According to DFT (r2SCAN), neutral yttrium on the potassium site in Fr₂KYBr₆ (space group Fm3̄m) (40-atom cell) has a net magnetic moment of the simulation cell (spin only) of 2.003 μ_B and a largest atomic spin magnetic moment of 0.692 μ_B.